the tetragonal Zn₃Au₄Ni (110) surface (P4/mmm) (6.6 Å film) was studied in SOGGA, where its work function equals 4.86 eV.

The (110) surface of TaWMoSi6 (I4mm) (6.8 Å film) was studied in HSE, where its work function equals 4.19 eV.

The (100) surface of IrRhCo2 (I-4m2) (7.2 Å film) was studied in HSE, where its work function equals 4.48 eV.

Within GGA-PBEsol, the monoclinic GaY₆Te₅ (010) surface (C2/m) (19.2 Å film) is found to have a work function of 3.07 eV.

The (100) surface of BaRuRhP2 (I-4m2) (7.9 Å film) was studied in TASK, where its work function equals 3.69 eV.

The (11-20) surface of Ca2Ni3CuSi2 (P3m1) (4.0 Å film) was studied in HSE, where its work function equals 3.51 eV.

the hexagonal AlCuTi (112̄0) surface (P6̄m2) (10.5 Å film) was studied in HSEsol, where its work function equals 4.49 eV.

Within r²SCAN, the hexagonal ZnV₄GeC₂ (112̄0) surface (P6̄m2) (7.3 Å film) is found to have a work function of 3.97 eV.

Within HSE, the hexagonal InZrSc (101̄0) surface (P6₃/mmc) (13.0 Å film) is found to have a work function of 3.57 eV.

The (11-20) surface of CoCuSnBi (P3m1) (8.1 Å film) was studied in HSE, where its work function equals 4.49 eV.

the orthorhombic Al₆Ir₅ (001) surface (Immm) (6.3 Å film) was studied in HSE, where its work function equals 4.83 eV.

The (100) surface of CaLaZn (I4mm) (7.2 Å film) was studied in GGA-PBEsol, where its work function equals 2.94 eV.